ScRh2Si [I4/mmm], neutral Sc vacancy, 32-atom cell; r²SCAN+SOC; DOS near E_F (about ±0.4 eV): 0.324 states/eV per atom
Cu3AsS4 [P-43m], Bi substituting for As, 1 in 4; PBEsol; DOS near E_F (about ±0.4 eV): 0.440 states/eV per atom
tetragonal Pd5Sn7 [I4mm, no. 107]; MS1; DOS near E_F (about ±0.4 eV): 0.361 states/eV per atom
L12 Ni3Ge [Pm-3m], Ga substituting for Ge, 1 in 8; SOGGA; DOS near E_F (about ±0.4 eV): 0.763 states/eV per atom